Compound  Symmetry  Functional  Cell volume per atom [Å3/atom]
Eu1 K1 Na1 Nb1 O5  P4/nmm  DFT-r2SCAN  14.7